DFT-PBEsol predicts that PtAuNi2Si4 (Pm) has an average distance from the Au site to its 10 nearest neighbors of 2.634 Å.